Calculated properties

Q: What does HSE06 + Boltzmann transport with a constant mean free path give for hexagonal Y₃Ni₇B₂ in P6₃/mmc (structure optimized with r2SCAN) (remark: the same calculation in r2SCAN missed its lab check)?
A: The low-field Hall coefficient R_0 for H ∥ a at T = 295 K is -4.48 ×10⁻¹⁰ m³/C, the ordinary weak-field Hall coefficient at 295 K with the field along the c axis (negative for electron-like carriers) is -7.91 ×10⁻¹⁰ m³/C and the orientation-averaged normal Hall coefficient at 295 K (low field, negative for n-type conduction) is -5.62 ×10⁻¹⁰ m³/C.

Task: estimate the LAK + Boltzmann transport with a constant mean free path result for orthorhombic La₃Os in Pnma (structure optimized with r2SCAN, axes chosen so that b > a > c) (remark: the same calculation in r2SCAN missed its lab check).
Answer: low-field Hall coefficient R_0 for H ∥ a at T = 295 K 0.480 ×10⁻¹⁰ m³/C, ordinary R_H at 295 K (H ∥ b, low-field limit, negative if electron-like) -0.187 ×10⁻¹⁰ m³/C, ordinary weak-field Hall coefficient at 295 K with the field along the c axis (negative for electron-like carriers) -2.19 ×10⁻¹⁰ m³/C and orientation-averaged normal Hall coefficient at 295 K (low field, negative for n-type conduction) -0.634 ×10⁻¹⁰ m³/C

Task: estimate the PBEsol + Boltzmann transport with a constant relaxation time result for rhombohedral Li₃In₂ in R3̄m (structure optimized with r2SCAN) (remark: the same calculation in r2SCAN missed its lab check on Hall coefficients for a constant mean free path).
Answer: low-field Hall coefficient R_0 for H ∥ a at T = 295 K 1.81 ×10⁻¹⁰ m³/C, ordinary weak-field Hall coefficient at 295 K with the field along the c axis (negative for electron-like carriers) 5.59 ×10⁻¹⁰ m³/C and orientation-averaged normal Hall coefficient at 295 K (low field, negative for n-type conduction) 3.07 ×10⁻¹⁰ m³/C

Q: What does r2SCAN + Boltzmann transport with electron-phonon scattering give for AlB2-type NbB₂ (remark: this method missed its lab check on Hall coefficients for a constant mean free path)?
A: The low-field Hall coefficient R_0 for H ∥ a at T = 295 K is -1.08 ×10⁻¹⁰ m³/C, the ordinary weak-field Hall coefficient at 295 K with the field along the c axis (negative for electron-like carriers) is -0.637 ×10⁻¹⁰ m³/C, the orientation-averaged normal Hall coefficient at 295 K (low field, negative for n-type conduction) is -0.933 ×10⁻¹⁰ m³/C and the lattice-scattering-limited Hall mobility at 295 K based on averages over directions is 9.5 cm²/Vs.

Task: estimate the PBEsol + Boltzmann transport with a constant relaxation time result for cubic PdAl₂ in Fm3̄m (structure optimized with r2SCAN) (remark: the same calculation in r2SCAN missed its lab check on Hall coefficients for a constant mean free path).
Answer: ordinary Hall coefficient for ω_cτ ≪ 1 at 295 K (R_H < 0 for electrons) 0.754 ×10⁻¹⁰ m³/C

Q: What does r2SCAN+SOC + Boltzmann transport with a constant relaxation time give for YB6 in Pm-3m (r2SCAN structure) (remark: the same calculation in r2SCAN missed its lab check on Hall coefficients for a constant mean free path)?
A: The ordinary Hall coefficient for ω_cτ ≪ 1 at 295 K (R_H < 0 for electrons) is -3.80 ×10⁻¹⁰ m³/C.

Task: estimate the RPBE + Boltzmann transport with electron-phonon scattering result for B2 LaZn (remark: the same calculation in r2SCAN missed its lab check on Hall coefficients for a constant mean free path; the lattice has imaginary phonons at 295 K in one or more functionals).
Answer: ordinary Hall coefficient for ω_cτ ≪ 1 at 295 K (R_H < 0 for electrons) -3.32 ×10⁻¹⁰ m³/C and phonon-limited Hall mobility μ_H at 295 K 8.1 cm²/Vs

Task: estimate the LAK + Boltzmann transport with a constant relaxation time result for rhombohedral SnP₃ in R3̄m (structure optimized with r2SCAN) (remark: the same calculation in r2SCAN missed its lab check on Hall coefficients for a constant mean free path).
Answer: low-field Hall coefficient R_0 for H ∥ a at T = 295 K -8.31 ×10⁻¹⁰ m³/C, ordinary weak-field Hall coefficient at 295 K with the field along the c axis (negative for electron-like carriers) -5.52 ×10⁻¹⁰ m³/C and orientation-averaged normal Hall coefficient at 295 K (low field, negative for n-type conduction) -7.38 ×10⁻¹⁰ m³/C

Task: estimate the HSE06 + Boltzmann transport with a constant relaxation time result for hexagonal Nb₅Ge₃B in P6₃/mcm (structure optimized with r2SCAN) (remark: the same calculation in r2SCAN missed its lab check on Hall coefficients for a constant mean free path; a component's sign depends on the scattering that is assumed).
Answer: low-field Hall coefficient R_0 for H ∥ a at T = 295 K -5.15 ×10⁻¹⁰ m³/C, ordinary weak-field Hall coefficient at 295 K with the field along the c axis (negative for electron-like carriers) -0.929 ×10⁻¹⁰ m³/C and orientation-averaged normal Hall coefficient at 295 K (low field, negative for n-type conduction) -3.75 ×10⁻¹⁰ m³/C

Task: estimate the r2SCAN + Boltzmann transport with a constant mean free path result for orthorhombic TaNiB₂ in Pnma (DFT-r2SCAN optimised structure, b_0 < a_0 < c_0) (remark: this method missed its lab check; a component's sign depends on the scattering that is assumed; the bands' parts of the mean Hall coefficient nearly cancel, so unequal scattering could change even its sign; so anisotropic that a polycrystal's value can lie far from the mean).
Answer: low-field Hall coefficient R_0 for H ∥ a at T = 295 K 1.36 ×10⁻¹⁰ m³/C, ordinary R_H at 295 K (H ∥ b, low-field limit, negative if electron-like) 9.75 ×10⁻¹⁰ m³/C, ordinary weak-field Hall coefficient at 295 K with the field along the c axis (negative for electron-like carriers) 0.839 ×10⁻¹⁰ m³/C and orientation-averaged normal Hall coefficient at 295 K (low field, negative for n-type conduction) 3.98 ×10⁻¹⁰ m³/C

Task: estimate the LAK + Boltzmann transport with a constant relaxation time result for monoclinic OsSi₂ in C2/m (structure optimized with r2SCAN, axes chosen so that a > c > b) (remark: the same calculation in r2SCAN missed its lab check on Hall coefficients for a constant mean free path; its Fermi surface is small, so slight doping could change this greatly; it has a gap, or nearly one, in some functional, so may be no metal; a component's sign depends on the scattering that is assumed; so anisotropic that a polycrystal's value can lie far from the mean).
Answer: orientation-averaged normal Hall coefficient at 295 K (low field, negative for n-type conduction) -47.9 ×10⁻¹⁰ m³/C

Task: estimate the r2SCAN+SOC + Boltzmann transport with a constant mean free path result for orthorhombic NiBi₃ in Pnma (DFT-r2SCAN optimised structure, b_0 < a_0 < c_0) (remark: the same calculation in r2SCAN missed its lab check; without dispersion, so weakly bound layers or chains may lie too far apart; a component's sign depends on the scattering that is assumed; so anisotropic that a polycrystal's value can lie far from the mean).
Answer: low-field Hall coefficient R_0 for H ∥ a at T = 295 K 1.17 ×10⁻¹⁰ m³/C, ordinary R_H at 295 K (H ∥ b, low-field limit, negative if electron-like) -14.8 ×10⁻¹⁰ m³/C, ordinary weak-field Hall coefficient at 295 K with the field along the c axis (negative for electron-like carriers) 6.53 ×10⁻¹⁰ m³/C and orientation-averaged normal Hall coefficient at 295 K (low field, negative for n-type conduction) -2.35 ×10⁻¹⁰ m³/C

Q: What does HSE06 + Boltzmann transport with a constant relaxation time give for D022 Al₃Ta (structure optimized with r2SCAN) (remark: the same calculation in r2SCAN missed its lab check on Hall coefficients for a constant mean free path; the mean Hall coefficient's sign depends on the scattering that is assumed)?
A: The low-field Hall coefficient R_0 for H ∥ a at T = 295 K is -55.7 ×10⁻¹⁰ m³/C, the ordinary weak-field Hall coefficient at 295 K with the field along the c axis (negative for electron-like carriers) is 47.9 ×10⁻¹⁰ m³/C and the orientation-averaged normal Hall coefficient at 295 K (low field, negative for n-type conduction) is -21.2 ×10⁻¹⁰ m³/C.

Task: estimate the PBEsol + Boltzmann transport with a constant relaxation time result for rhombohedral Ta₆Zn₇ in R3̄m (structure optimized with r2SCAN) (remark: the same calculation in r2SCAN missed its lab check on Hall coefficients for a constant mean free path).
Answer: low-field Hall coefficient R_0 for H ∥ a at T = 295 K 4.65 ×10⁻¹⁰ m³/C, ordinary weak-field Hall coefficient at 295 K with the field along the c axis (negative for electron-like carriers) -17.2 ×10⁻¹⁰ m³/C and orientation-averaged normal Hall coefficient at 295 K (low field, negative for n-type conduction) -2.62 ×10⁻¹⁰ m³/C

Q: What does LAK + Boltzmann transport with a constant mean free path give for beta-NiH (structure optimized with r2SCAN) (remark: the same calculation in r2SCAN missed its lab check)?
A: The ordinary Hall coefficient for ω_cτ ≪ 1 at 295 K (R_H < 0 for electrons) is -0.226 ×10⁻¹⁰ m³/C.

Task: estimate the r2SCAN + Boltzmann transport with a constant mean free path result for tetragonal LaIrIn₅ in P4/mmm (structure optimized with r2SCAN) (remark: this method missed its lab check; the bands' parts of the mean Hall coefficient nearly cancel, so unequal scattering could change even its sign).
Answer: low-field Hall coefficient R_0 for H ∥ a at T = 295 K 1.00 ×10⁻¹⁰ m³/C, ordinary weak-field Hall coefficient at 295 K with the field along the c axis (negative for electron-like carriers) -5.29 ×10⁻¹⁰ m³/C and orientation-averaged normal Hall coefficient at 295 K (low field, negative for n-type conduction) -1.09 ×10⁻¹⁰ m³/C

Q: What does HSE06 + Boltzmann transport with a constant mean free path give for Li2Pt in P6/mmm (r2SCAN structure) (remark: the same calculation in r2SCAN missed its lab check; the lattice has imaginary phonons at 295 K in one or more functionals; a component's sign depends on the scattering that is assumed; so anisotropic that a polycrystal's value can lie far from the mean)?
A: The low-field Hall coefficient R_0 for H ∥ a at T = 295 K is -1.94 ×10⁻¹⁰ m³/C, the ordinary weak-field Hall coefficient at 295 K with the field along the c axis (negative for electron-like carriers) is -3.80 ×10⁻¹⁰ m³/C and the orientation-averaged normal Hall coefficient at 295 K (low field, negative for n-type conduction) is -2.56 ×10⁻¹⁰ m³/C.

Q: What does r2SCAN + Boltzmann transport with a constant relaxation time give for tetragonal Cu₃SbSe₄ in I4̄2m (structure optimized with r2SCAN) (remark: this method missed its lab check on Hall coefficients for a constant mean free path)?
A: The low-field Hall coefficient R_0 for H ∥ a at T = 295 K is 8.27 ×10⁻¹⁰ m³/C, the ordinary weak-field Hall coefficient at 295 K with the field along the c axis (negative for electron-like carriers) is -7.82 ×10⁻¹⁰ m³/C and the orientation-averaged normal Hall coefficient at 295 K (low field, negative for n-type conduction) is 2.90 ×10⁻¹⁰ m³/C.

Q: What does PBEsol + Boltzmann transport with a constant relaxation time give for rhombohedral Ba₂N in R3̄m (structure optimized with r2SCAN) (remark: the same calculation in r2SCAN missed its lab check on Hall coefficients for a constant mean free path; without dispersion, so weakly bound layers or chains may lie too far apart; so anisotropic that a polycrystal's value can lie far from the mean)?
A: The low-field Hall coefficient R_0 for H ∥ a at T = 295 K is -9.88 ×10⁻¹⁰ m³/C, the ordinary weak-field Hall coefficient at 295 K with the field along the c axis (negative for electron-like carriers) is -4.31 ×10⁻¹⁰ m³/C and the orientation-averaged normal Hall coefficient at 295 K (low field, negative for n-type conduction) is -8.02 ×10⁻¹⁰ m³/C.

Q: What does HSE06 + Boltzmann transport with a constant relaxation time give for cubic LiCu₂Si in Fm3̄m (structure optimized with r2SCAN) (remark: the same calculation in r2SCAN missed its lab check on Hall coefficients for a constant mean free path)?
A: The ordinary Hall coefficient for ω_cτ ≪ 1 at 295 K (R_H < 0 for electrons) is 1.29 ×10⁻¹⁰ m³/C.

Q: What does PBEsol + Boltzmann transport with a constant relaxation time give for hexagonal LuNi₄B in P6/mmm (structure optimized with r2SCAN) (remark: the same calculation in r2SCAN missed its lab check on Hall coefficients for a constant mean free path; a component's sign depends on the scattering that is assumed; so anisotropic that a polycrystal's value can lie far from the mean)?
A: The low-field Hall coefficient R_0 for H ∥ a at T = 295 K is 1.55 ×10⁻¹⁰ m³/C, the ordinary weak-field Hall coefficient at 295 K with the field along the c axis (negative for electron-like carriers) is 2.78 ×10⁻¹⁰ m³/C and the orientation-averaged normal Hall coefficient at 295 K (low field, negative for n-type conduction) is 1.96 ×10⁻¹⁰ m³/C.

Q: What does LAK + Boltzmann transport with a constant mean free path give for LuAlB4 in Pbam (r2SCAN structure, axes c < a < b) (remark: the same calculation in r2SCAN missed its lab check; the mean Hall coefficient's sign depends on the scattering that is assumed; so anisotropic that a polycrystal's value can lie far from the mean)?
A: The low-field Hall coefficient R_0 for H ∥ a at T = 295 K is 5.45 ×10⁻¹⁰ m³/C, the ordinary R_H at 295 K (H ∥ b, low-field limit, negative if electron-like) is -1.33 ×10⁻¹⁰ m³/C, the ordinary weak-field Hall coefficient at 295 K with the field along the c axis (negative for electron-like carriers) is -4.58 ×10⁻¹⁰ m³/C and the orientation-averaged normal Hall coefficient at 295 K (low field, negative for n-type conduction) is -0.150 ×10⁻¹⁰ m³/C.

Task: estimate the r2SCAN + Boltzmann transport with a constant mean free path result for trigonal HfCu₂P₂ in P3̄m1 (structure optimized with r2SCAN) (remark: this method missed its lab check; the mean Hall coefficient's sign depends on the scattering that is assumed; the bands' parts of the mean Hall coefficient nearly cancel, so unequal scattering could change even its sign).
Answer: low-field Hall coefficient R_0 for H ∥ a at T = 295 K -9.16 ×10⁻¹⁰ m³/C, ordinary weak-field Hall coefficient at 295 K with the field along the c axis (negative for electron-like carriers) 11.8 ×10⁻¹⁰ m³/C and orientation-averaged normal Hall coefficient at 295 K (low field, negative for n-type conduction) -2.16 ×10⁻¹⁰ m³/C

Q: What does LAK + Boltzmann transport with a constant relaxation time give for tetragonal ZrGeSb in P4/nmm (structure optimized with r2SCAN) (remark: the same calculation in r2SCAN missed its lab check on Hall coefficients for a constant mean free path; a component's sign depends on the scattering that is assumed; so anisotropic that a polycrystal's value can lie far from the mean)?
A: The low-field Hall coefficient R_0 for H ∥ a at T = 295 K is -1.06 ×10⁻¹⁰ m³/C, the ordinary weak-field Hall coefficient at 295 K with the field along the c axis (negative for electron-like carriers) is 2.68 ×10⁻¹⁰ m³/C and the orientation-averaged normal Hall coefficient at 295 K (low field, negative for n-type conduction) is 0.186 ×10⁻¹⁰ m³/C.